First-principles data

Formula  Space group  System  Functional  Calculated energy gap between occupied and unoccupied states [eV]
Zn3Hg3S4Se2  Pmm2, #25  antimony substituting for sulfur (Sb_S) (site 1 of 4), 1 in every 8 substituted  optB88-vdW  0.000